Formula; System; Theory; Remark; Log10 of the rate constant of crossing the barrier in s⁻¹ (700 °C); Log10 of the rate constant of crossing the barrier in s⁻¹ (900 °C); Log10 of the rate constant of crossing the barrier in s⁻¹ (1100 °C)
otherwise hydrogen-covered GaN (0001) face with a single Sc atom incorporated at the closest equivalent outermost-layer site not directly bonded to the reaction center; reaction NH2* + H* → NH3(g) (recombinative desorption) at two neighbouring top atoms (Ga-NH2 and Ga-H), H on three top atoms in four, 1.05 nm² cell; transition-state theory on RPBE//r2SCAN+rVV10; "r2SCAN+rVV10 missed its lab check on barriers; the products lie above the transition state; the surface rearranged as it relaxed"; 3.1; 4.9; 6.2